First-principles data

According to r²SCAN, Sc₄Zr₅ [P-6m2] has a magnetization M of 0.00 Bohr magnetons per atom.
At the r²SCAN level, Li₆Pd₅As [P-62m] shows a crystal density of 6.45 g cm⁻³, an E_hull (compound itself excluded from the hull) of 75 meV/atom, an E_coh per atom of 3.18 eV per atom and a DOS at the Fermi level of 0.31 per eV per atom.
According to r2SCAN+rVV10, LiZr2RhIrCuSn2 [P3m1] has a phonon mean free path at 50% cumulative lattice thermal conductivity at 300 K (BTE, r2SCAN) of 22.2 nm and a r2SCAN BTE 4ph share of heat-carrying phonon scattering at T = 300 K of 6.5 %.
According to Boltzmann equation in PET-MAD, on a structure that the potential relaxed and DFT didn't, NbV₃P₄O₂₀ [C2] (temperature: 300) has a mean lattice thermal conductivity κ_L at 300 K (BTE, machine learning potential) of 7.14 W m-1 K-1, a κ_L along the highest-κ_L direction (BTE, MLIP, 300 K) of 9.57 W m-1 K-1, a LTC in the most thermally resistive direction at 300 K from the phonon Boltzmann equation with MLIP force constants of 3.11 W m-1 K-1, a highest-to-lowest directional ratio of lattice thermal conductivity κ_l at 300 K obtained by solving the BTE with a machine learning potential (MLP) of 3.07, a mean phonon thermal conductivity κ_ph at 300 K for isotopically pure material (Boltzmann transport, machine-learned force field) of 7.15 W m-1 K-1 and a mean relative phonon linewidth at 300 K (BTE, machine-learning potential) of 1.43 %.
According to r²SCAN, Ag₂InAlTe₄ [Pmn2₁] has a modulus of elasticity in shear of 15 GPa and a Young modulus of 40 GPa.
At the r2SCAN with independent particles and HSE06's gap level, Y₃Zr₉Pt₉Au₃Sb₁₄As₂ [R3] shows a variation of the optical absorption onset with polarisation of 0.01 eV, an ε_∞ (IPA) of 23.78, a photovoltaic efficiency limit for an absorber thickness of 30 nm of 21.2 % and an optical absorption coefficient α at 589 nm of 65.67 per μm.
According to r2SCAN+rVV10, xenotime-type neodymium(III) phosphate (remark: 4f moments left out) has a magnetization M of 0.00 Bohr magnetons per atom.
According to r²SCAN, Ca2GeSi3 [Imm2] has a heat of formation of -0.41 eV per atom.
According to r²SCAN, the CaBe₂Ge₂(100) surface [P4/nmm] has a work function of 3.95 eV.
At the r2SCAN's bands fitted to HSE06's (with spin-orbit coupling) level, AgCuB2Se4 [I-4] (temperature: 900, bands: hse06, carriers: holes, doping: 19) shows an energy gap E_g of the band structure used, at the HSE06+SOC level of 2.58 eV.
At the DD-r2SCANH with spin-orbit coupling level, CaBi₂O₆ [P-31m] shows a calculated electronic band gap of 3.52 eV.
According to r2SCAN+rVV10, Y₃Se₄ [Cmmm] has a modulus of elasticity in shear of 39 GPa and a Young modulus of 97 GPa.
According to r2SCAN+rVV10, the Ba₂LaAg₅Se₆(20-3) surface [C2/m] (remark: may be polar) has an E_surf of 0.65 J/m².
According to r²SCAN, Sc₃Zr₅N [P3m1] (remark: the magnetic order is undecided) has a magnetization M of 0.16 Bohr magnetons per atom.
According to r²SCAN, cadmium orthovanadate (Cd₃V₂O₈) [P2₁/c] has a B_0 of 57 GPa.
According to GGA-PBEsol, Ti₂BS [R-3m] has a B_0 of 161 GPa.
According to r²SCAN, Rb₃Ba₂Cu₂ [P-6m2] has a crystal density of 2.79 g cm⁻³, an E_hull (compound itself excluded from the hull) of 31 meV/atom, an E_coh per atom of 2.01 eV per atom and a DOS at the Fermi level of 0.82 per eV per atom.
According to HSE06 with spin-orbit coupling where it matters, over all directions, PtGeIrAsS₂ [Pc] (carriers: electrons) has an electron band mass of 0.49 m_e.
According to HSE06, BaSr₃OTe₃ [P4/nmm] has a calculated lowest direct bandgap of 2.32 eV.
According to r²SCAN, Os₂VSi [Fm-3m] has a volume per atom of 13.1 A^3/atom.
At the r²SCAN level, RbKBaCu [P-3m1] shows a B_0 of 7 GPa.
According to r2SCAN+DMFT at 600 K with a fixed double counting, Ti3Mn3GaGe2 [P-62m] (double counting: fixed, bands: r2scan, kelvin: 600) has a resistivity change with the assumed scattering rate scaled by 0.1 of 8 %, a S²σ (paramagnetic, DMFT, T = 600 K) of 0.0 μW/(cm K²) and an electronic thermal conductivity κ_e in the paramagnetic state at 600 K from DMFT of 7.3 W m-1 K-1.
According to r²SCAN, Sc₇Ni₂Ga [Cmc2₁] has a B_0 of 71 GPa.
At the r2SCAN, of the electrons alone, at long wavelengths level, ScAl16N17 [Cmc21] shows a birefringence Δn of 0.047 and an index of refraction of 2.087.